Relaxed structures from a DFT study of SiH3SiHSiH3 adsorbed on Si-terminated Mo3Si(110) precovered with 3.7 N(CH3)2 per nm²

They can include metastable forms and reference structures, such as a clean host or a free molecule. Learned potentials proposed many of the starting structures, and made any amorphous part.

A slab (C10H37Mo48N5Si27), relaxed in rev-vdW-DF2 with the first 32 atoms held:
127
Lattice="11.9807 0 0 -3.9936 11.2955 0 0 0 25" pbc="T T F"
Si 5.99 0 6
Si 9.984 1.412 6
Si 1.997 2.824 6
Si 5.99 4.236 6
Si -1.997 5.648 6
Si 1.997 7.06 6
Si 5.99 8.472 6
Si -1.997 9.884 6
Mo 0.499 0.706 6.865
Mo 3.494 0.706 6.865
Mo -0.499 3.53 6.865
Mo 8.486 3.53 6.865
Mo 4.493 6.354 6.865
Mo 7.488 6.354 6.865
Mo 0.499 9.178 6.865
Mo 3.494 9.178 6.865
Mo 7.987 0.706 7.729
Mo 5.99 2.118 7.729
Mo 3.994 3.53 7.729
Mo 1.997 4.942 7.729
Mo 0 6.354 7.729
Mo -1.997 7.766 7.729
Mo 7.987 9.178 7.729
Mo 5.99 10.589 7.729
Mo 1.498 2.118 8.594
Mo 10.483 2.118 8.594
Mo 6.489 4.942 8.594
Mo 9.485 4.942 8.594
Mo 2.496 7.766 8.594
Mo 5.491 7.766 8.594
Mo -1.498 10.589 8.594
Mo 1.498 10.589 8.594
Si 3.963 1.419 9.438
Si -0.009 4.216 9.437
Si 3.986 5.646 9.428
Si 8.004 7.047 9.431
Si 0.016 8.477 9.437
Si 3.997 9.894 9.421
Si -3.989 11.289 9.426
Si 7.973 2.82 9.454
Mo 9.439 0.659 10.331
Mo 6.517 0.77 10.326
Mo 5.41 3.475 10.339
Mo 1.443 6.273 10.321
Mo -1.383 6.403 10.309
Mo -2.502 9.087 10.332
Mo 6.545 9.232 10.312
Mo 2.512 3.642 10.357
Mo 1.975 0.645 11.13
Mo -0.034 2.094 11.127
Mo 7.971 4.936 11.111
Mo 5.985 6.369 11.141
Mo 4.024 7.786 11.113
Mo 1.998 9.216 11.12
Mo 9.973 3.489 11.171
Mo 0.003 10.584 11.184
Mo 4.405 1.984 11.987
Mo 8.434 7.698 12.018
Mo 4.456 10.529 12.003
Mo 7.516 10.627 12.011
Mo 7.502 2.152 12.08
Mo 3.594 5.106 12.243
Mo -0.412 7.857 12.223
Mo 0.42 4.887 12.255
Si 9.954 5.702 12.611
Si 2.03 7.119 12.607
Si 1.995 2.733 12.655
Si 6.005 4.259 12.745
Si 6.023 8.55 12.842
Si 6.041 0.041 12.868
Si 9.91 1.357 12.878
Si -2.046 9.862 12.856
H 3.681 4.918 14.037
H -0.628 7.859 14.038
Si 2.001 4.482 14.171
N 6.627 3.541 14.281
H 8.502 4.513 14.373
Si -0.016 6.332 14.356
H 2.613 0.871 14.492
H -1.15 3.518 14.535
N 5.725 8.116 14.527
H 0.4 9.623 14.508
N 10.279 1.493 14.602
H 3.885 9.115 14.582
N -2.238 10.246 14.576
N 2.048 10.922 14.589
H 4.856 2.436 14.7
H 7.409 6.86 14.653
C 7.784 4.02 15.041
H 3.792 7.394 15.037
H 8.989 8.327 14.987
H 5.848 10.762 15
H 7.572 0.984 15.098
H 5.865 6.088 15.099
C 4.42 8.312 15.111
C 2.233 0.153 15.231
C 10.947 2.636 15.179
C 5.584 3.091 15.21
C 6.444 7.035 15.156
C 1.245 9.864 15.164
H 0.056 2.453 15.302
H 1.124 6.759 15.276
H 1.827 8.935 15.324
H -1.096 6.006 15.366
C 10.33 0.329 15.472
H 8.285 3.162 15.518
C -2.591 9.201 15.52
C 6.961 0.195 15.559
H 5.039 3.956 15.635
H 11.373 0.036 15.693
H 1.424 0.645 15.804
H 7.487 4.73 15.834
H -0.947 11.226 15.946
H 6.032 2.537 16.044
H 3.646 10.723 15.968
H -1.709 8.868 16.108
H 10.538 2.869 16.181
H 6.637 7.253 16.224
H 4.504 8.574 16.184
H -3.36 9.553 16.233
H 0.853 10.174 16.151
H 9.829 0.545 16.436
H 6.403 0.611 16.419
Si 2.155 4.26 16.504
H 2.719 2.923 16.867
H 0.801 4.399 17.117
H 3.054 5.323 17.052

A slab (C10H37Mo48N5Si27), relaxed in rev-vdW-DF2 with the first 32 atoms held:
127
Lattice="11.9807 0 0 -3.9936 11.2955 0 0 0 25" pbc="T T F"
Si 5.99 0 6
Si 9.984 1.412 6
Si 1.997 2.824 6
Si 5.99 4.236 6
Si -1.997 5.648 6
Si 1.997 7.06 6
Si 5.99 8.472 6
Si -1.997 9.884 6
Mo 0.499 0.706 6.865
Mo 3.494 0.706 6.865
Mo -0.499 3.53 6.865
Mo 8.486 3.53 6.865
Mo 4.493 6.354 6.865
Mo 7.488 6.354 6.865
Mo 0.499 9.178 6.865
Mo 3.494 9.178 6.865
Mo 7.987 0.706 7.729
Mo 5.99 2.118 7.729
Mo 3.994 3.53 7.729
Mo 1.997 4.942 7.729
Mo 0 6.354 7.729
Mo -1.997 7.766 7.729
Mo 7.987 9.178 7.729
Mo 5.99 10.589 7.729
Mo 1.498 2.118 8.594
Mo 10.483 2.118 8.594
Mo 6.489 4.942 8.594
Mo 9.485 4.942 8.594
Mo 2.496 7.766 8.594
Mo 5.491 7.766 8.594
Mo -1.498 10.589 8.594
Mo 1.498 10.589 8.594
Si 3.963 1.419 9.437
Si -0.009 4.216 9.437
Si 3.986 5.646 9.428
Si 8.005 7.047 9.431
Si 0.016 8.476 9.437
Si 3.997 9.894 9.421
Si -3.989 11.289 9.426
Si 7.973 2.819 9.455
Mo 9.438 0.659 10.332
Mo 6.517 0.77 10.327
Mo 5.41 3.475 10.339
Mo 1.444 6.272 10.321
Mo -1.382 6.403 10.309
Mo -2.501 9.086 10.332
Mo 6.545 9.232 10.312
Mo 2.512 3.641 10.356
Mo 1.975 0.644 11.131
Mo -0.034 2.093 11.127
Mo 7.973 4.936 11.109
Mo 5.986 6.37 11.14
Mo 4.024 7.786 11.113
Mo 1.998 9.215 11.119
Mo 9.973 3.489 11.172
Mo 0.004 10.584 11.184
Mo 4.403 1.979 11.986
Mo 8.436 7.699 12.019
Mo 4.457 10.529 12.004
Mo 7.518 10.626 12.01
Mo 7.502 2.153 12.087
Mo 3.594 5.105 12.243
Mo -0.412 7.857 12.224
Mo 0.421 4.886 12.256
Si 9.954 5.701 12.611
Si 2.031 7.117 12.607
Si 1.995 2.733 12.653
Si 6.005 4.262 12.738
Si 6.023 8.549 12.841
Si 6.043 0.038 12.869
Si 9.911 1.355 12.879
Si -2.047 9.862 12.859
H 3.689 4.914 14.035
H -0.625 7.858 14.04
Si 2.005 4.48 14.17
N 6.638 3.509 14.258
H 8.507 4.493 14.368
Si -0.018 6.328 14.356
H 2.541 0.903 14.486
H -1.154 3.512 14.544
N 5.734 8.105 14.525
H 0.404 9.623 14.508
N 10.288 1.484 14.603
H 7.435 6.87 14.645
H 3.88 9.076 14.583
N -2.229 10.246 14.582
N 2.063 10.908 14.588
H 4.859 2.411 14.666
C 7.787 3.993 15.029
H 3.814 7.354 15.037
H 9.032 8.316 15.002
H 5.856 10.752 14.996
H 7.606 0.948 15.095
H 5.899 6.076 15.083
C 6.467 7.029 15.148
C 4.427 8.28 15.112
C 2.231 0.16 15.232
C 10.955 2.627 15.181
C 5.593 3.053 15.183
C 1.252 9.855 15.163
H 0.066 2.45 15.292
H 1.121 6.752 15.278
H 1.827 8.922 15.32
H -1.1 6.003 15.363
C 10.349 0.315 15.466
H 8.29 3.136 15.506
C -2.558 9.198 15.529
C 6.987 0.166 15.555
H 5.055 3.918 15.618
H 11.393 0.015 15.668
H 7.479 4.699 15.821
H 1.435 0.608 15.856
H -0.902 11.257 15.898
H 6.038 2.485 16.009
H 3.665 10.684 15.959
H -1.667 8.881 16.112
H 10.553 2.851 16.188
H 6.656 7.242 16.218
H 4.507 8.542 16.185
H -3.327 9.539 16.247
H 0.865 10.167 16.151
H 9.863 0.527 16.438
H 6.44 0.585 16.42
Si 2.166 4.255 16.502
H 2.727 2.916 16.863
H 3.071 5.314 17.046
H 0.815 4.398 17.121

A slab (C10H37Mo48N5Si27), relaxed in rev-vdW-DF2 with the first 32 atoms held:
127
Lattice="11.9807 0 0 -3.9936 11.2955 0 0 0 25" pbc="T T F"
Si 5.99 0 6
Si 9.984 1.412 6
Si 1.997 2.824 6
Si 5.99 4.236 6
Si -1.997 5.648 6
Si 1.997 7.06 6
Si 5.99 8.472 6
Si -1.997 9.884 6
Mo 0.499 0.706 6.865
Mo 3.494 0.706 6.865
Mo -0.499 3.53 6.865
Mo 8.486 3.53 6.865
Mo 4.493 6.354 6.865
Mo 7.488 6.354 6.865
Mo 0.499 9.178 6.865
Mo 3.494 9.178 6.865
Mo 7.987 0.706 7.729
Mo 5.99 2.118 7.729
Mo 3.994 3.53 7.729
Mo 1.997 4.942 7.729
Mo 0 6.354 7.729
Mo -1.997 7.766 7.729
Mo 7.987 9.178 7.729
Mo 5.99 10.589 7.729
Mo 1.498 2.118 8.594
Mo 10.483 2.118 8.594
Mo 6.489 4.942 8.594
Mo 9.485 4.942 8.594
Mo 2.496 7.766 8.594
Mo 5.491 7.766 8.594
Mo -1.498 10.589 8.594
Mo 1.498 10.589 8.594
Si 7.977 2.829 9.431
Si -0.007 4.216 9.43
Si 3.979 5.652 9.432
Si 8 7.044 9.446
Si 0.015 8.475 9.438
Si 3.993 9.888 9.42
Si -3.986 11.285 9.432
Si 3.969 1.419 9.451
Mo 9.44 0.648 10.315
Mo 6.518 0.774 10.32
Mo 5.408 3.494 10.336
Mo 1.436 6.273 10.313
Mo -1.393 6.407 10.311
Mo -2.501 9.083 10.339
Mo 6.538 9.232 10.316
Mo 2.513 3.63 10.362
Mo 1.993 0.645 11.133
Mo -0.031 2.095 11.124
Mo 9.978 3.5 11.136
Mo 7.954 4.929 11.131
Mo 4.031 7.782 11.119
Mo 2.004 9.222 11.126
Mo 5.984 6.355 11.164
Mo 0.01 10.586 11.18
Mo 4.486 2.062 12.041
Mo 7.515 2.175 12.008
Mo 8.446 7.699 12.037
Mo 4.457 10.539 12
Mo 7.52 10.625 12.009
Mo 0.414 4.876 12.245
Mo 3.556 5.085 12.216
Mo -0.399 7.853 12.218
Si 9.963 5.682 12.614
Si 2.031 7.106 12.587
Si 2.001 2.702 12.663
Si 6.044 0.038 12.847
Si 9.93 1.343 12.85
Si 6.02 8.52 12.835
Si 6.003 4.22 12.869
Si -2.024 9.854 12.861
H 3.525 4.908 14.04
H -0.565 7.9 14.037
Si 1.93 4.421 14.192
Si 0.001 6.345 14.347
H 8.039 5.634 14.436
H 2.762 0.823 14.488
N 10.215 1.722 14.548
H 4.811 6.441 14.521
H 1.478 9.019 14.505
N 6.379 4.35 14.601
N 5.668 8.354 14.555
N -2.127 10.217 14.591
N 2.235 10.973 14.566
H -0.04 0.524 14.695
H 8.613 3.073 14.659
H 7.009 1.589 14.953
H 3.677 7.718 14.998
H 8.907 8.389 15.047
H 6.753 10.08 15.048
H 0.211 2.234 15.119
H 4.871 2.98 15.137
H 10.185 3.763 15.14
C 4.729 7.383 15.079
C 2.528 0.045 15.227
C 11.467 1.391 15.182
C 9.558 2.847 15.174
C 7.328 5.276 15.194
C 1.835 9.755 15.235
H 1.158 6.762 15.251
H -1.07 6.04 15.367
C 6.75 0.667 15.49
C -2.478 9.176 15.539
C 6.014 9.405 15.497
C 5.493 3.769 15.589
H 6.836 6.162 15.633
H -0.521 11.04 15.717
H 2.68 9.323 15.8
H 5.135 10.013 15.784
H 7.662 0.298 15.998
H 1.882 0.485 16.008
H 4.82 4.531 16.033
H 7.898 4.779 16.001
H -1.578 8.697 15.979
H 1.025 9.938 15.968
H 4.939 7.186 16.146
H 9.337 2.627 16.237
H 6.001 0.909 16.269
H 11.316 1.16 16.256
H 6.072 3.325 16.419
H 6.443 8.969 16.419
H -3.072 9.598 16.369
Si 1.985 4.174 16.529
H 2.664 2.903 16.927
H 0.577 4.147 17.027
H 2.7 5.326 17.16

A slab (C10H37Mo48N5Si27), relaxed in rev-vdW-DF2 with the first 32 atoms held:
127
Lattice="11.9807 0 0 -3.9936 11.2955 0 0 0 25" pbc="T T F"
Si 5.99 0 6
Si 9.984 1.412 6
Si 1.997 2.824 6
Si 5.99 4.236 6
Si -1.997 5.648 6
Si 1.997 7.06 6
Si 5.99 8.472 6
Si -1.997 9.884 6
Mo 0.499 0.706 6.865
Mo 3.494 0.706 6.865
Mo -0.499 3.53 6.865
Mo 8.486 3.53 6.865
Mo 4.493 6.354 6.865
Mo 7.488 6.354 6.865
Mo 0.499 9.178 6.865
Mo 3.494 9.178 6.865
Mo 7.987 0.706 7.729
Mo 5.99 2.118 7.729
Mo 3.994 3.53 7.729
Mo 1.997 4.942 7.729
Mo 0 6.354 7.729
Mo -1.997 7.766 7.729
Mo 7.987 9.178 7.729
Mo 5.99 10.589 7.729
Mo 1.498 2.118 8.594
Mo 10.483 2.118 8.594
Mo 6.489 4.942 8.594
Mo 9.485 4.942 8.594
Mo 2.496 7.766 8.594
Mo 5.491 7.766 8.594
Mo -1.498 10.589 8.594
Mo 1.498 10.589 8.594
Si 7.977 2.829 9.431
Si -0.007 4.216 9.43
Si 3.979 5.652 9.432
Si 8.001 7.044 9.446
Si 0.015 8.475 9.438
Si 3.994 9.888 9.42
Si -3.986 11.285 9.432
Si 3.969 1.419 9.451
Mo 9.441 0.647 10.316
Mo 6.518 0.773 10.32
Mo 5.408 3.494 10.336
Mo 1.436 6.273 10.313
Mo -1.393 6.407 10.312
Mo -2.5 9.083 10.339
Mo 6.539 9.231 10.316
Mo 2.513 3.63 10.361
Mo 1.993 0.644 11.133
Mo -0.031 2.095 11.124
Mo 9.978 3.5 11.136
Mo 7.955 4.929 11.131
Mo 4.032 7.783 11.12
Mo 2.005 9.222 11.126
Mo 5.984 6.355 11.164
Mo 0.01 10.587 11.18
Mo 4.486 2.062 12.041
Mo 7.516 2.175 12.007
Mo 8.447 7.699 12.038
Mo 4.458 10.538 12
Mo 7.52 10.624 12.009
Mo 0.414 4.876 12.245
Mo 3.556 5.085 12.216
Mo -0.399 7.853 12.218
Si 9.963 5.682 12.615
Si 2.032 7.106 12.587
Si 2.001 2.703 12.662
Si 6.044 0.039 12.847
Si 6.021 8.519 12.835
Si 9.931 1.343 12.85
Si 6.003 4.219 12.868
Si -2.024 9.854 12.862
H 3.526 4.908 14.04
H -0.563 7.899 14.037
Si 1.931 4.421 14.192
Si 0.003 6.345 14.347
H 8.022 5.654 14.436
H 2.713 0.847 14.49
N 10.217 1.722 14.548
H 4.804 6.442 14.524
H 1.453 9.031 14.512
N 6.38 4.348 14.601
N 5.676 8.349 14.556
N -2.122 10.216 14.594
N 2.238 10.975 14.566
H -0.042 0.52 14.696
H 8.621 3.081 14.656
H 7.032 1.584 14.947
H 3.679 7.729 14.995
H 0.215 2.229 15.12
H 4.879 2.966 15.133
H 10.195 3.763 15.139
C 4.728 7.386 15.08
H 8.945 8.373 15.054
H 6.79 10.055 15.052
C 2.522 0.053 15.225
C 11.468 1.387 15.183
C 9.563 2.85 15.173
C 7.323 5.277 15.195
H 1.16 6.763 15.25
C 1.829 9.762 15.238
H -1.068 6.04 15.367
C 6.775 0.662 15.485
C -2.449 9.168 15.543
C 6.044 9.388 15.502
C 5.497 3.758 15.587
H 6.823 6.15 15.651
H -0.505 11.07 15.684
H 2.675 9.317 15.792
H 5.177 10.007 15.802
H 7.691 0.284 15.977
H 1.885 0.465 16.03
H 4.82 4.516 16.033
H 7.907 4.778 15.991
H -1.539 8.703 15.977
H 1.031 9.955 15.982
H 4.934 7.19 16.147
H 9.341 2.631 16.236
H 6.04 0.907 16.276
H 11.316 1.157 16.256
H 6.078 3.316 16.416
H 6.476 8.939 16.416
H -3.043 9.58 16.378
Si 1.986 4.172 16.529
H 2.665 2.9 16.925
H 0.578 4.144 17.028
H 2.701 5.322 17.161

A slab (C10H30Mo48N5Si24), relaxed in rev-vdW-DF2 with the first 32 atoms held:
117
Lattice="11.9807 0 0 -3.9936 11.2955 0 0 0 25" pbc="T T F"
Si 5.99 0 6
Si 9.984 1.412 6
Si 1.997 2.824 6
Si 5.99 4.236 6
Si -1.997 5.648 6
Si 1.997 7.06 6
Si 5.99 8.472 6
Si -1.997 9.884 6
Mo 0.499 0.706 6.865
Mo 3.494 0.706 6.865
Mo -0.499 3.53 6.865
Mo 8.486 3.53 6.865
Mo 4.493 6.354 6.865
Mo 7.488 6.354 6.865
Mo 0.499 9.178 6.865
Mo 3.494 9.178 6.865
Mo 7.987 0.706 7.729
Mo 5.99 2.118 7.729
Mo 3.994 3.53 7.729
Mo 1.997 4.942 7.729
Mo 0 6.354 7.729
Mo -1.997 7.766 7.729
Mo 7.987 9.178 7.729
Mo 5.99 10.589 7.729
Mo 1.498 2.118 8.594
Mo 10.483 2.118 8.594
Mo 6.489 4.942 8.594
Mo 9.485 4.942 8.594
Mo 2.496 7.766 8.594
Mo 5.491 7.766 8.594
Mo -1.498 10.589 8.594
Mo 1.498 10.589 8.594
Si 0.01 0.002 9.443
Si 3.985 1.413 9.45
Si 7.987 2.834 9.442
Si -0.012 4.22 9.433
Si 3.999 5.664 9.434
Si 0.014 8.483 9.437
Si 3.986 9.874 9.439
Si 7.992 7.052 9.451
Mo 9.442 0.647 10.315
Mo 6.526 0.761 10.321
Mo 5.441 3.481 10.336
Mo 2.546 3.618 10.308
Mo 1.432 6.265 10.311
Mo -1.432 6.433 10.308
Mo -2.528 9.112 10.337
Mo 6.527 9.233 10.322
Mo -0.006 2.122 11.147
Mo 9.992 3.527 11.147
Mo 3.999 7.755 11.139
Mo 1.987 9.182 11.149
Mo 2.005 0.7 11.153
Mo 7.979 4.948 11.157
Mo 5.991 6.358 11.157
Mo 0.001 10.587 11.162
Mo 4.478 2.073 12.046
Mo 7.526 2.164 12.006
Mo 4.454 10.534 12.005
Mo 7.511 10.637 12.012
Mo 0.456 4.874 12.11
Mo 3.544 4.989 12.074
Mo 8.451 7.736 12.052
Mo -0.461 7.83 12.081
Si 2.048 2.88 12.678
Si -1.946 5.718 12.674
Si 1.958 6.991 12.658
Si 6.03 0.019 12.838
Si 9.929 1.343 12.849
Si 6.011 8.504 12.836
Si -2.026 9.88 12.844
Si 6.007 4.2 12.853
H 3.394 0.533 14.431
N 10.234 1.748 14.541
H 7.931 5.619 14.469
H 4.725 6.432 14.451
N 5.605 8.339 14.545
H 1.362 9.022 14.494
N 6.227 4.394 14.6
N -1.871 10.159 14.58
N 2.175 10.961 14.564
H -0.015 0.568 14.659
H 8.599 3.054 14.678
H 3.597 7.718 14.92
H 6.949 1.574 14.964
H 0.251 2.292 15.027
H 10.168 3.814 15.049
C 4.641 7.367 15.024
C -0.469 1.448 15.143
H 4.656 3.071 15.073
H -2.974 8.434 15.072
H 6.632 10.091 15.072
C 2.736 0.042 15.163
C 9.575 2.877 15.155
C 7.209 5.265 15.219
C 1.744 9.747 15.225
C 6.676 0.653 15.498
H 1.984 0.781 15.498
C 5.919 9.379 15.509
C 5.308 3.811 15.563
C -2.441 9.26 15.569
H 6.745 6.152 15.686
H 2.58 9.286 15.781
H 5.021 9.952 15.81
H 7.574 0.283 16.027
H 4.66 4.579 16.029
H 7.759 4.723 16.012
H 0.946 9.951 15.963
H -0.658 11.064 16.048
H 4.819 7.149 16.093
H 11.398 1.244 16.225
H 9.415 2.695 16.236
H -1.651 8.826 16.212
H -3.156 9.79 16.226
H 5.912 0.902 16.26
H 5.865 3.31 16.376
H 6.366 8.942 16.422
